Simulation summary

bare bixbyite In2O3(111), reaction HfCl4 → HfCl3* + Cl* (dissociative adsorption), 1.78 nm² cell; HSE06-D3(BJ)//r2SCAN+rVV10 (remark: not checked against measurements; other bonds change too); adsorption energy before reaction (negative if bound) -2.96 eV; reaction energy relative to the separated reactants -3.00 eV